Computed values

Disorder due to antisite defects in trigonal Al3Cu2 [P-3m1] (chemical long-range order 0.75 on a scale from 0 for random to 1 for ordered) was studied in PBEsol (remark: a cell changed shape, which a film might not allow), where its shortest distance from Cu to the nearest Cu equals 2.44 Å, its shortest distance from Cu to the nearest Al equals 2.37 Å and its shortest distance from Al to the nearest Al equals 2.50 Å.